Simulation summary

Crystal, Symmetry, System, Method, Remark, Result
Sc5Zr3N8, "R-3m, rhombohedral", Co interstitial defect, r²SCAN, -, binding energy (BE) of one additional Co atom -5.88 eV; relaxation volume of one Co interstitial 14.9 Å3; M_tot(host cell + one Co atom) − M_tot(host cell) 0.00 μB
ordered In0.125Ga0.875Sb, "F-43m, cubic", Co interstitial defect, r2SCAN+rVV10, -, binding energy (BE) of one additional Co atom -2.35 eV; relaxation volume of one Co interstitial 21.3 Å3; M_tot(host cell + one Co atom) − M_tot(host cell) 1.23 μB
Zr4N3, "C2/m, monoclinic", Co interstitial defect, r²SCAN, -, binding energy (BE) of one additional Co atom -1.86 eV; relaxation volume of one Co interstitial 10.8 Å3; M_tot(host cell + one Co atom) − M_tot(host cell) 0.00 μB
Hf3BN2, "Immm, orthorhombic", Co interstitial defect, LDA, -, binding energy (BE) of one additional Co atom -4.22 eV; relaxation volume of one Co interstitial 15.4 Å3; M_tot(host cell + one Co atom) − M_tot(host cell) 0.00 μB
ZnIn2GeN4, "I-42m, tetragonal", Co interstitial defect, r²SCAN, "may include the filling of a band, with the framework broken", binding energy (BE) of one additional Co atom -3.02 eV
Ta2Ge, Pnma, interstitial Co, LDA, -, binding energy (BE) of one additional Co atom -1.76 eV; relaxation volume of one Co interstitial 12.7 Å3; M_tot(host cell + one Co atom) − M_tot(host cell) 0.00 μB
ZnTi4N3, "P6_3/mmc, hexagonal", Co interstitial defect, r²SCAN, with the framework broken, binding energy (BE) of one additional Co atom 0.12 eV